Relaxed structures from a DFT study of interstitial H near the interface of HfO2 on In-terminated InAs(001)

They can include metastable forms and reference structures, such as a clean host or a free molecule. Learned potentials proposed many of the starting structures, and made any amorphous part.

A periodic cell (As40H3Hf42In48O95, net moment 1 μB), relaxed in r2SCAN:
228
Lattice="12.2171 0 0 0 12.2171 0 -0.5656 0.4822 28.2393" pbc="T T T"
O 0.87 0.742 0.041
In 12.034 2.763 0.241
In 5.892 3.262 0.204
In 8.614 6.885 0.407
In 9.287 11.909 0.438
In 2.858 0.114 0.725
In 2.755 6.531 0.748
As 10.666 7.966 1.594
As 1.204 4.64 1.693
As 7.367 4.901 1.694
As 10.36 1.623 1.835
As 4.525 8.036 1.849
As 7.353 10.795 1.768
As 4.565 1.677 1.916
As 1.302 10.689 2.014
In 2.896 3.256 3.222
In 11.901 6.228 3.19
In 9.023 9.295 3.225
In 11.997 0.137 3.341
In 8.848 3.299 3.253
In 5.891 6.34 3.343
In 5.976 0.111 3.424
In 2.897 9.283 3.493
As 1.351 1.728 4.763
As 10.438 4.733 4.802
As 4.347 4.786 4.825
As 1.273 7.677 4.812
As 7.48 7.83 4.817
As 10.437 10.851 4.844
As 7.451 1.729 4.876
As 4.425 10.852 4.955
In 2.847 0.227 6.333
In 12.03 3.217 6.303
In 8.926 6.26 6.339
In 12.006 9.29 6.295
In 8.961 0.171 6.394
In 5.872 3.247 6.353
In 2.809 6.248 6.391
In 5.978 9.316 6.413
As 10.451 7.797 7.839
As 1.333 10.852 7.792
As 4.34 1.738 7.899
As 10.533 1.689 7.867
As 1.283 4.738 7.923
As 7.39 4.775 7.891
As 4.391 7.775 7.877
As 7.475 10.847 7.96
In 8.99 3.249 9.326
In 2.908 9.395 9.321
In 5.863 0.171 9.378
In 11.928 6.282 9.378
In 12.02 12.307 9.364
In 2.816 3.235 9.461
In 5.884 6.294 9.467
In 9 9.273 9.475
As 7.47 1.701 10.792
As 1.153 8.035 10.822
As 1.276 1.646 10.9
As 4.319 4.803 11.009
As 10.418 4.796 10.951
As 7.428 7.773 11.024
As 10.669 10.687 10.971
As 4.42 10.813 10.952
H 2.183 7.032 11.369
In 8.964 12.248 12.168
In 6.032 3.295 12.311
In 11.916 3.166 12.361
In 2.839 12.355 12.383
In 8.925 6.266 12.606
In 5.978 9.35 12.576
In -0.036 9.402 12.86
In 3.043 6.058 13.025
As 4.526 1.669 13.67
As 10.215 1.68 13.731
As 7.752 10.784 13.929
As 1.195 4.488 14.101
As 7.361 4.68 14.14
As 10.574 7.647 14.185
As 4.357 8.002 14.247
As 1.536 11.095 14.278
In 6.038 12.346 15.116
In 11.811 0.447 15.328
In 3.138 3.122 15.29
In 8.52 2.697 15.512
In 11.481 5.535 15.546
In 5.679 6.117 15.545
In 9.415 9.424 15.746
O 3.929 4.936 16.033
In 3.236 9.775 15.983
O 11.069 10.8 16.045
O 10.037 4.127 16.162
O 5.194 10.817 16.237
O 6.692 1.691 16.453
O 2.752 1.664 16.647
O -0.133 2.029 16.786
H 8.184 9.326 16.952
O 9.447 1.665 17.192
O 1.56 9.259 17.323
O 10.878 8.355 17.57
O 11.773 5.366 17.708
O 5.609 6.351 17.678
O 8.415 6.542 17.673
Hf -0.272 10.116 17.744
Hf 10.703 3.218 17.846
O 4.127 9.074 17.828
Hf 1.448 1.685 18.037
Hf 3.853 5.304 18.061
Hf 5.687 10.375 18.192
Hf 5.834 1.825 18.279
O 4.69 3.374 18.276
O 0.776 11.946 18.292
O 2.27 3.928 18.54
Hf 10.225 6.72 18.513
O 7.53 11.403 18.543
O 4.901 12.295 18.498
O 10.116 10.893 18.627
O 2.285 6.55 18.694
Hf 9.081 0.495 18.814
Hf 7.069 6.813 19.03
O 6.9 8.891 19.032
Hf 2.571 8.685 19.091
O 0.108 3.088 19.216
O 9.741 4.598 19.168
O 7.554 2.037 19.266
Hf 0.758 5.165 19.446
O 2.593 1.307 19.691
O 10.023 2.127 19.655
O 0.453 9.618 19.684
Hf 8.636 9.964 19.738
O 2.887 10.606 19.755
O 9.02 7.784 19.872
O 4.353 5.128 20.035
O 11.751 6.873 19.978
O 7.221 5.072 20.088
Hf 3.465 3.234 20.228
O 4.333 7.92 20.183
Hf 8.46 3.506 20.332
O 5.323 10.471 20.253
O 5.046 1.917 20.415
Hf 1.209 11.499 20.418
Hf 4.225 12.142 20.462
O 11.72 12.53 20.576
O 8.989 11.853 20.761
O 2.136 4.915 20.988
Hf 11.532 2.383 21.115
O 1.836 7.866 21.117
O 10.218 9.541 21.248
Hf -0.064 8.42 21.279
O -0.297 4.55 21.389
Hf 3.459 6.518 21.412
O 6.874 7.307 21.467
Hf 5.61 8.915 21.494
O 7.667 9.771 21.704
O 1.221 2.532 21.83
O 2.636 12.175 21.833
O 5.798 12.367 21.894
O 9.719 3.242 21.997
O 6.97 3.294 22.038
O 8.873 5.859 22.044
Hf 8.87 7.963 22.022
Hf 10.563 11.519 22.095
O 0.395 10.46 22.173
O 3.721 2.931 22.27
Hf 6.899 5.311 22.339
O 4.992 5.614 22.507
Hf 5.499 1.978 22.594
O 11.183 1.172 22.717
O 10.849 7.449 22.653
Hf 10.558 5.108 22.81
O 4.227 8.065 22.773
Hf 1.413 4.478 22.885
Hf 7.147 11.423 23.149
Hf 2.312 1.465 23.224
O 5.576 10.125 23.223
O 2.728 5.892 23.314
O 9.029 12.271 23.423
O 0.084 5.652 23.832
Hf 9.832 1.96 23.984
O 8.596 8.066 23.979
O 10.835 10.632 24.048
O 4.08 1.071 24.089
O 6.689 1.074 24.08
O 11.1 3.523 24.125
O 1.882 3.173 24.319
O 6.846 5.364 24.349
O 1.013 0.434 24.35
Hf 4.529 6.154 24.426
Hf 0.721 10.6 24.377
Hf 4.263 9.269 24.55
O 9.825 5.748 24.677
O 0.378 8.593 24.687
O 2.741 10.591 24.71
Hf 10.586 7.838 24.81
O 8.378 3.045 24.874
O 7.75 10.546 24.951
O 5.758 7.829 25.061
O 3.19 7.662 25.248
O 4.135 4.547 25.416
O 10.632 0.965 25.53
Hf 11.583 4.822 25.714
Hf 7.469 8.6 25.722
Hf 9.601 11.219 25.651
Hf 6.996 1.84 25.937
Hf 8.254 4.887 25.886
O 9.703 9.148 26.043
O 5.051 10.451 26.043
Hf 3.912 12.263 25.991
Hf 1.352 7.38 26.09
O 1.373 5.349 26.177
Hf 0.335 1.012 26.295
Hf 2.535 3.678 26.291
O 11.526 6.831 26.253
O 0.217 11.117 26.32
O 2.423 1.452 26.496
O 8.21 0.504 26.629
O 0.265 3.134 26.565
O 8.098 6.773 26.605
O 5.274 1.277 26.685
O 6.905 3.655 26.96
O 10.025 4.349 26.959
H 2.898 6.727 27.397
O 1.017 8.464 27.728
O 6.924 8.913 27.66
O 10.078 11.194 27.662
O 3.496 11.494 27.843
O 3.37 4.085 27.986
In -0.415 10.016 28.163
In 5.171 10.112 28.207

A periodic cell (As40H3Hf42In48O95, charge +1), relaxed in r2SCAN:
228
Lattice="12.2171 0 0 0 12.2171 0 -0.5656 0.4822 28.2393" pbc="T T T"
O 0.864 0.735 0.04
In 12.026 2.759 0.242
In 5.892 3.256 0.207
In 8.612 6.879 0.41
In 9.282 11.901 0.452
In 2.855 0.114 0.723
In 2.75 6.529 0.759
As 10.665 7.954 1.604
As 1.2 4.631 1.705
As 7.366 4.892 1.706
As 10.36 1.617 1.848
As 7.349 10.784 1.785
As 4.561 1.673 1.925
As 4.523 8.033 1.863
As 1.307 10.682 2.019
In 2.892 3.248 3.234
In 11.895 6.216 3.204
In 9.026 9.282 3.232
In 11.996 0.121 3.342
In 8.846 3.291 3.267
In 5.969 0.106 3.434
In 5.886 6.33 3.352
In 2.899 9.283 3.509
As 1.355 1.697 4.774
As 10.436 4.719 4.829
As 4.338 4.782 4.842
As 1.267 7.674 4.825
As 7.489 7.814 4.828
As 7.448 1.717 4.896
As 10.436 10.84 4.859
As 4.43 10.848 4.985
In 12.028 3.176 6.303
In 12.001 9.279 6.309
In 2.843 0.211 6.366
In 8.96 0.155 6.408
In 5.863 3.239 6.359
In 2.798 6.247 6.407
In 8.92 6.246 6.363
In 5.998 9.304 6.422
As 1.316 10.836 7.832
As 4.33 1.742 7.926
As 10.528 1.665 7.895
As 1.255 4.713 7.912
As 7.368 4.768 7.913
As 4.39 7.791 7.877
As 10.447 7.793 7.869
As 7.488 10.834 7.997
In 8.966 3.226 9.329
In 5.86 0.167 9.387
In 11.889 6.233 9.387
In 2.913 9.403 9.351
In -0.187 12.309 9.407
In 2.82 3.271 9.473
In 5.841 6.28 9.474
In 8.992 9.238 9.522
H 2.403 6.735 10.082
As 7.464 1.684 10.818
As 1.448 7.659 10.82
As 1.266 1.682 10.913
As 10.377 4.769 10.965
As 7.38 7.772 11.043
As 10.701 10.647 11.031
As 4.42 10.819 10.972
As 4.298 4.822 11.069
In 8.934 12.211 12.2
In 6.012 3.291 12.324
In 11.901 3.182 12.39
In 2.849 12.396 12.354
In 8.878 6.251 12.584
In 5.963 9.366 12.619
In 2.785 6.31 12.769
In 11.943 9.666 13.248
As 4.524 1.667 13.693
As 10.194 1.675 13.731
As 1.225 4.543 14.048
As 7.758 10.751 13.982
As 7.335 4.691 14.151
As 10.526 7.598 14.209
As 4.293 7.985 14.2
As 1.591 11.212 14.338
In 6.039 12.338 15.125
In 3.121 3.159 15.261
In 11.768 0.484 15.38
In 8.517 2.719 15.517
In 11.531 5.506 15.544
In 5.6 6.115 15.509
In 9.431 9.314 15.892
In 3.248 9.735 15.981
O 11.114 10.728 15.954
O 10.05 4.138 16.149
O 3.906 4.933 16.057
O 5.163 10.814 16.233
O 6.702 1.699 16.445
O 2.745 1.706 16.631
O -0.126 2.058 16.785
H 8.076 9.326 16.948
O 9.462 1.673 17.174
O 1.564 9.252 17.307
O 10.848 8.372 17.544
O 11.779 5.372 17.699
O 5.61 6.355 17.654
O 8.418 6.561 17.656
Hf -0.244 10.141 17.735
O 4.132 9.058 17.827
Hf 10.701 3.235 17.852
Hf 1.462 1.714 18.035
Hf 3.858 5.31 18.075
Hf 5.682 10.378 18.194
Hf 5.833 1.831 18.275
O 4.694 3.38 18.286
O 0.765 11.956 18.254
Hf 10.221 6.717 18.512
O 7.525 11.407 18.531
O 4.902 12.3 18.493
O 2.272 3.928 18.551
O 10.107 10.895 18.56
O 2.285 6.552 18.696
Hf 9.074 0.504 18.8
Hf 7.065 6.818 19.013
O 6.899 8.897 19.036
Hf 2.576 8.683 19.097
O 0.106 3.1 19.211
O 9.739 4.616 19.159
O 7.556 2.046 19.254
Hf 0.762 5.173 19.454
O 10.02 2.14 19.643
O 2.592 1.301 19.684
O 0.45 9.624 19.666
Hf 8.639 9.97 19.73
O 2.883 10.615 19.735
O 9.02 7.785 19.864
O 4.357 5.131 20.047
O 11.752 6.884 19.963
O 7.223 5.083 20.077
Hf 3.47 3.238 20.238
O 4.331 7.924 20.184
O 5.317 10.472 20.249
Hf 8.455 3.514 20.331
O 5.048 1.916 20.414
Hf 1.213 11.507 20.418
Hf 4.227 12.147 20.461
O 11.727 12.54 20.556
O 9.014 11.855 20.722
O 2.137 4.924 20.993
Hf 11.535 2.387 21.109
O 1.834 7.875 21.11
O 10.222 9.546 21.227
Hf -0.068 8.428 21.273
O -0.297 4.558 21.383
Hf 3.459 6.525 21.423
O 6.874 7.314 21.472
Hf 5.613 8.92 21.497
O 7.672 9.784 21.696
O 1.228 2.538 21.822
O 2.637 12.175 21.829
O 5.798 12.367 21.899
O 9.721 3.244 21.99
O 6.972 3.299 22.029
O 8.873 5.863 22.039
Hf 8.869 7.968 22.018
Hf 10.566 11.524 22.086
O 0.396 10.465 22.16
O 3.727 2.931 22.274
Hf 6.899 5.317 22.341
O 4.992 5.621 22.514
Hf 5.504 1.978 22.599
O 10.851 7.456 22.644
O 11.191 1.172 22.708
Hf 10.556 5.109 22.808
O 4.222 8.073 22.773
Hf 1.411 4.481 22.889
Hf 2.312 1.467 23.225
O 5.58 10.119 23.229
Hf 7.143 11.426 23.17
O 2.727 5.895 23.321
O 9.024 12.28 23.385
O 0.08 5.656 23.831
Hf 9.831 1.959 23.975
O 8.599 8.071 23.976
O 10.831 10.637 24.038
O 4.079 1.069 24.089
O 6.689 1.074 24.09
O 11.101 3.522 24.119
O 1.881 3.172 24.319
O 6.85 5.361 24.349
O 1.014 0.433 24.35
Hf 4.529 6.153 24.435
Hf 0.717 10.601 24.378
Hf 4.261 9.268 24.555
O 9.825 5.747 24.675
O 0.379 8.593 24.687
O 2.737 10.589 24.715
Hf 10.589 7.837 24.808
O 8.382 3.04 24.877
O 7.761 10.55 24.961
O 5.761 7.829 25.061
O 3.194 7.66 25.257
O 4.137 4.543 25.422
O 10.628 0.962 25.522
Hf 11.584 4.82 25.713
Hf 7.472 8.598 25.724
Hf 9.614 11.216 25.666
Hf 7.003 1.839 25.948
Hf 8.256 4.885 25.887
O 9.713 9.145 26.045
O 5.053 10.452 26.045
Hf 3.914 12.264 25.994
Hf 1.352 7.378 26.093
O 1.373 5.347 26.177
Hf 0.332 1.014 26.294
Hf 2.535 3.676 26.294
O 11.527 6.828 26.252
O 0.196 11.115 26.315
O 2.421 1.448 26.5
O 8.215 0.5 26.643
O 0.263 3.132 26.567
O 8.099 6.772 26.607
O 5.275 1.281 26.689
O 6.91 3.654 26.966
O 10.028 4.347 26.961
H 2.893 6.722 27.409
O 1.015 8.46 27.733
O 6.922 8.909 27.663
O 10.075 11.185 27.678
O 3.499 11.492 27.847
O 3.369 4.075 27.991
In -0.416 10.009 28.168
In 5.171 10.11 28.21

A periodic cell (As40H3Hf42In48O95, charge -1), relaxed in r2SCAN:
228
Lattice="12.2171 0 0 0 12.2171 0 -0.5656 0.4822 28.2393" pbc="T T T"
O 0.873 0.74 0.052
In 5.885 3.25 0.205
In 12.033 2.759 0.254
In 8.606 6.881 0.412
In 9.283 11.906 0.439
In 2.851 0.099 0.742
In 2.76 6.516 0.751
As 10.672 7.951 1.588
As 1.208 4.629 1.709
As 7.361 4.887 1.696
As 10.359 1.611 1.846
As 7.356 10.786 1.779
As 4.563 1.666 1.921
As 4.526 8.024 1.859
As 1.296 10.658 2.013
In 2.896 3.235 3.242
In 11.902 6.22 3.205
In 9.043 9.284 3.226
In 11.987 0.098 3.343
In 8.839 3.288 3.263
In 5.971 0.102 3.433
In 5.889 6.321 3.357
In 2.892 9.263 3.508
As 1.362 1.661 4.753
As 10.437 4.714 4.805
As 4.342 4.771 4.839
As 1.274 7.658 4.835
As 7.516 7.801 4.803
As 7.45 1.711 4.888
As 10.44 10.827 4.874
As 4.424 10.837 4.96
In 12.024 3.146 6.265
In 12.014 9.262 6.339
In 2.838 0.179 6.376
In 8.952 0.151 6.424
In 5.867 3.228 6.37
In 2.803 6.222 6.432
In 8.942 6.244 6.367
In 6.014 9.296 6.38
As 4.44 7.782 7.835
As 4.324 1.724 7.913
As 10.53 1.673 7.874
As 1.236 4.655 7.876
As 7.387 4.761 7.898
As 10.444 7.788 7.885
As 1.324 10.819 7.856
As 7.453 10.828 7.97
In 8.976 3.227 9.344
In 2.959 9.372 9.348
In 11.885 6.189 9.382
In 11.967 12.275 9.414
In 5.847 12.376 9.405
In 2.799 3.228 9.48
In 5.874 6.282 9.476
In 9.008 9.308 9.523
H 2.603 6.396 9.638
As 1.762 7.327 10.553
As 7.481 1.661 10.811
As 1.254 1.636 10.92
As 4.344 4.767 11.021
As 10.359 4.781 10.992
As 7.42 7.767 11.037
As 10.722 10.616 11.023
As 4.39 10.83 10.995
In 9.006 12.195 12.154
In 6.048 3.274 12.307
In 11.907 3.178 12.389
In 2.796 12.358 12.461
In 5.936 9.321 12.593
In 2.824 6.256 12.725
In 8.92 6.31 12.684
In 0.38 9.139 12.681
As 4.518 1.691 13.669
As 10.207 1.658 13.74
As 7.718 10.784 13.914
As 1.195 4.57 14.06
As 7.329 4.68 14.147
As 10.607 7.673 14.197
As 4.251 7.986 14.201
As 1.508 11.121 14.36
In 6.024 12.364 15.105
In 3.087 3.162 15.236
In 11.831 0.466 15.351
In 8.521 2.707 15.508
In 11.442 5.56 15.529
In 5.58 6.113 15.478
In 9.383 9.44 15.705
In 3.223 9.837 15.973
O 3.898 4.924 16.065
O 11.024 10.833 16.075
O 10.032 4.127 16.169
O 5.214 10.824 16.238
O 6.695 1.701 16.456
O 2.769 1.745 16.662
O -0.133 2.069 16.811
H 8.222 9.395 16.996
O 9.439 1.68 17.208
O 1.546 9.275 17.336
O 5.602 6.363 17.649
O 10.888 8.378 17.617
O 11.766 5.375 17.712
O 8.419 6.551 17.672
Hf -0.287 10.138 17.737
O 4.111 9.104 17.819
Hf 10.699 3.235 17.854
Hf 1.46 1.726 18.039
Hf 3.854 5.32 18.066
Hf 5.688 10.386 18.188
Hf 5.832 1.838 18.275
O 4.703 3.397 18.313
O 0.779 11.977 18.31
Hf 10.227 6.736 18.514
O 4.898 12.308 18.499
O 2.271 3.941 18.56
O 7.526 11.417 18.565
O 2.28 6.563 18.706
O 10.118 10.922 18.662
Hf 9.076 0.512 18.826
Hf 7.058 6.818 19.004
O 6.888 8.894 19.038
Hf 2.557 8.705 19.081
O 0.103 3.109 19.239
O 9.735 4.613 19.185
O 7.546 2.055 19.273
Hf 0.754 5.178 19.45
O 2.594 1.327 19.701
O 10.016 2.141 19.67
O 0.447 9.643 19.693
Hf 8.634 9.972 19.735
O 2.884 10.618 19.765
O 9.012 7.794 19.879
O 4.351 5.153 20.05
O 11.748 6.881 19.989
O 7.213 5.089 20.09
Hf 3.476 3.254 20.233
O 4.327 7.934 20.184
Hf 8.454 3.523 20.339
O 5.321 10.483 20.254
O 5.045 1.923 20.428
Hf 1.204 11.524 20.405
Hf 4.223 12.153 20.462
O 11.708 12.543 20.593
O 8.971 11.865 20.79
O 2.131 4.926 21
Hf 11.524 2.397 21.125
O 1.827 7.881 21.125
Hf -0.07 8.436 21.276
O 10.21 9.552 21.258
O -0.302 4.564 21.407
Hf 3.447 6.537 21.415
O 6.865 7.319 21.486
Hf 5.604 8.924 21.489
O 7.662 9.776 21.705
O 1.21 2.543 21.85
O 2.634 12.192 21.837
O 5.798 12.372 21.897
O 6.961 3.308 22.042
O 9.713 3.253 22.011
Hf 8.864 7.969 22.021
O 8.866 5.865 22.052
Hf 10.56 11.529 22.1
O 0.391 10.475 22.182
O 3.718 2.941 22.279
Hf 6.887 5.326 22.338
O 4.98 5.628 22.517
Hf 5.497 1.986 22.595
O 11.176 1.183 22.73
O 10.844 7.457 22.658
Hf 10.551 5.117 22.82
O 4.217 8.083 22.775
Hf 1.406 4.489 22.894
Hf 7.153 11.427 23.132
Hf 2.31 1.474 23.228
O 5.578 10.135 23.227
O 2.718 5.907 23.326
O 9.031 12.273 23.453
O 0.077 5.662 23.848
Hf 9.832 1.968 23.998
O 8.594 8.071 23.984
O 4.078 1.078 24.098
O 6.689 1.082 24.078
O 11.096 3.533 24.139
O 10.835 10.633 24.056
O 1.881 3.184 24.328
O 1.011 0.442 24.357
O 6.841 5.37 24.353
Hf 4.518 6.163 24.433
Hf 0.722 10.607 24.371
Hf 4.264 9.28 24.55
O 9.819 5.756 24.688
O 0.379 8.601 24.694
O 2.742 10.602 24.712
Hf 10.585 7.846 24.81
O 8.374 3.051 24.881
O 7.744 10.547 24.949
O 5.754 7.837 25.062
O 3.189 7.676 25.257
O 4.127 4.559 25.429
O 10.632 0.972 25.544
Hf 9.593 11.224 25.644
Hf 11.575 4.828 25.728
Hf 7.467 8.605 25.722
Hf 6.99 1.842 25.934
Hf 8.244 4.892 25.887
O 9.699 9.153 26.046
Hf 3.908 12.269 25.995
Hf 1.349 7.383 26.092
O 5.05 10.457 26.05
O 1.364 5.354 26.193
Hf 0.335 1.01 26.304
Hf 2.526 3.681 26.298
O 11.52 6.841 26.259
O 0.224 11.119 26.325
O 2.421 1.456 26.501
O 8.203 0.508 26.632
O 0.259 3.137 26.576
O 8.088 6.776 26.61
O 5.27 1.283 26.693
O 6.896 3.657 26.959
O 10.017 4.354 26.97
H 2.903 6.726 27.398
O 1.02 8.458 27.733
O 6.92 8.913 27.664
O 10.075 11.197 27.66
O 3.493 11.494 27.849
O 3.364 4.084 27.995
In -0.423 10.008 28.153
In 5.168 10.112 28.214

A periodic cell (As40H3Hf42In48O95, net moment 1 μB), relaxed in r2SCAN:
228
Lattice="12.2171 0 0 0 12.2171 0 -0.5656 0.4822 28.2393" pbc="T T T"
O 0.862 0.731 0.04
In 12.022 2.75 0.239
In 5.893 3.253 0.201
In 8.624 6.883 0.403
In 9.292 11.896 0.446
In 2.864 0.119 0.702
In 2.768 6.513 0.758
As 10.668 7.96 1.609
As 1.203 4.622 1.699
As 7.381 4.888 1.691
As 7.358 10.777 1.785
As 10.373 1.6 1.861
As 4.571 1.664 1.921
As 4.545 8.019 1.865
As 1.32 10.684 2.006
In 2.886 3.229 3.234
In 11.909 6.215 3.204
In 8.85 3.286 3.264
In 9.03 9.281 3.257
In 5.977 0.095 3.439
In 12.004 0.094 3.367
In 5.929 6.326 3.363
In 2.906 9.275 3.496
As 1.361 1.68 4.788
As 10.428 4.731 4.814
As 4.356 4.769 4.806
As 1.271 7.684 4.813
As 7.461 1.706 4.888
As 7.516 7.806 4.87
As 10.454 10.81 4.894
As 4.432 10.833 4.975
In 12.015 3.19 6.293
In 8.969 0.149 6.426
In 2.845 0.178 6.394
In 5.863 3.227 6.352
In 2.825 6.248 6.369
In 9.011 6.285 6.441
In 11.983 9.21 6.389
In 5.982 9.293 6.448
As 1.308 4.707 7.839
As 1.339 10.784 7.849
As 4.356 1.714 7.91
As 10.526 1.684 7.894
As 7.367 4.777 7.868
As 4.37 7.77 7.894
As 10.618 7.643 8.03
As 7.512 10.796 7.99
In 8.918 3.23 9.328
In 2.871 9.31 9.442
In 12.015 12.276 9.386
In 5.872 12.352 9.399
In 2.801 3.246 9.464
In 5.864 6.273 9.476
In 9.057 9.196 9.51
In 0.009 6.023 9.78
As 7.422 1.696 10.82
As 1.296 1.61 10.876
H 1.014 4.713 10.916
As 4.274 4.833 11.008
As 10.205 4.804 10.982
As 7.374 7.798 11.033
As 10.62 10.717 11.004
As 4.417 10.806 10.965
As 1.35 7.909 11.091
In -0.098 3.445 12.178
In 8.984 12.337 12.249
In 5.969 3.317 12.318
In 2.818 12.329 12.398
In 5.968 9.385 12.621
In 8.816 6.292 12.655
In 2.781 6.362 12.672
In -0.038 9.393 12.8
As 4.484 1.672 13.668
As 10.32 1.839 13.651
As 7.75 10.826 13.953
As 1.259 4.641 14.085
As 7.302 4.673 14.165
As 10.542 7.659 14.165
As 4.315 7.979 14.188
As 1.491 11.084 14.273
In 6.005 12.367 15.123
In 11.755 0.474 15.294
In 3.097 3.168 15.254
In 8.56 2.684 15.467
In 11.487 5.547 15.519
In 5.59 6.115 15.51
In 9.416 9.422 15.759
In 3.232 9.736 15.949
O 11.056 10.821 16.043
O 10.047 4.143 16.148
O 3.913 4.92 16.076
O 5.153 10.825 16.227
O 6.694 1.704 16.444
O 2.742 1.71 16.628
O -0.142 2.028 16.785
H 8.167 9.33 16.947
O 9.441 1.68 17.183
O 1.563 9.266 17.311
O 10.877 8.373 17.564
O 11.775 5.379 17.695
O 5.61 6.355 17.663
O 8.425 6.549 17.66
Hf -0.266 10.137 17.732
Hf 10.702 3.23 17.835
O 4.126 9.067 17.816
Hf 1.45 1.702 18.024
Hf 3.86 5.31 18.079
Hf 5.679 10.377 18.179
Hf 5.839 1.833 18.27
O 4.693 3.378 18.305
O 0.781 11.953 18.288
Hf 10.233 6.731 18.5
O 7.528 11.406 18.531
O 4.906 12.302 18.492
O 2.272 3.932 18.553
O 10.116 10.902 18.62
O 2.284 6.555 18.701
Hf 9.078 0.502 18.803
Hf 7.072 6.816 19.007
O 6.898 8.893 19.02
Hf 2.571 8.689 19.082
O 0.104 3.098 19.209
O 9.742 4.606 19.163
O 7.553 2.042 19.265
Hf 0.758 5.17 19.442
O 10.023 2.132 19.648
O 2.59 1.303 19.684
O 0.455 9.627 19.674
Hf 8.634 9.969 19.727
O 2.892 10.607 19.75
O 9.021 7.79 19.865
O 11.752 6.879 19.972
O 4.354 5.13 20.056
O 7.224 5.081 20.083
Hf 3.464 3.234 20.233
O 4.331 7.923 20.182
O 5.327 10.472 20.242
Hf 8.462 3.513 20.326
O 5.043 1.913 20.423
Hf 1.216 11.512 20.403
Hf 4.23 12.144 20.456
O 11.72 12.534 20.571
O 8.989 11.858 20.752
O 2.131 4.924 20.993
Hf 11.532 2.386 21.107
O 1.834 7.874 21.117
O 10.218 9.546 21.243
Hf -0.064 8.428 21.268
O -0.299 4.552 21.39
Hf 3.454 6.524 21.416
O 6.874 7.313 21.47
Hf 5.609 8.917 21.489
O 7.669 9.775 21.697
O 1.225 2.535 21.824
O 2.641 12.179 21.829
O 5.801 12.363 21.895
O 9.719 3.242 21.995
O 6.968 3.298 22.033
O 8.873 5.862 22.044
Hf 8.871 7.966 22.014
Hf 10.565 11.522 22.085
O 0.397 10.466 22.168
O 3.723 2.934 22.278
Hf 6.896 5.316 22.331
O 4.992 5.626 22.516
Hf 5.502 1.979 22.591
O 10.852 7.453 22.649
O 11.189 1.175 22.713
Hf 10.558 5.108 22.808
O 4.22 8.075 22.771
Hf 1.412 4.478 22.886
Hf 7.151 11.422 23.143
Hf 2.314 1.465 23.219
O 5.583 10.121 23.225
O 2.727 5.892 23.322
O 9.032 12.272 23.416
O 0.083 5.652 23.835
Hf 9.834 1.959 23.977
O 8.6 8.067 23.975
O 10.838 10.632 24.044
O 4.079 1.068 24.093
O 6.691 1.072 24.08
O 11.101 3.523 24.125
O 1.882 3.17 24.323
O 6.853 5.358 24.347
O 1.019 0.433 24.353
Hf 4.526 6.152 24.433
Hf 0.723 10.598 24.367
Hf 4.264 9.267 24.547
O 9.827 5.746 24.679
O 0.383 8.593 24.693
O 2.743 10.59 24.711
Hf 10.591 7.835 24.805
O 8.383 3.038 24.878
O 7.757 10.545 24.95
O 5.76 7.826 25.058
O 3.193 7.662 25.256
O 4.136 4.545 25.427
O 10.631 0.962 25.528
Hf 11.585 4.819 25.716
Hf 7.473 8.598 25.715
Hf 9.607 11.215 25.65
Hf 7.001 1.833 25.938
Hf 8.251 4.884 25.879
O 9.709 9.144 26.041
O 5.058 10.449 26.041
Hf 3.917 12.258 25.987
Hf 1.353 7.378 26.096
O 1.374 5.347 26.184
Hf 0.333 1.006 26.291
Hf 2.534 3.673 26.293
O 11.528 6.829 26.253
O 0.215 11.113 26.317
O 2.425 1.441 26.513
O 8.212 0.498 26.641
O 0.267 3.129 26.568
O 8.099 6.77 26.604
O 5.276 1.276 26.686
O 6.905 3.65 26.959
O 10.029 4.342 26.963
H 2.907 6.72 27.404
O 1.023 8.452 27.741
O 6.929 8.91 27.658
O 10.081 11.185 27.666
O 3.506 11.483 27.844
O 3.367 4.07 27.995
In -0.41 10.01 28.161
In 5.176 10.105 28.206
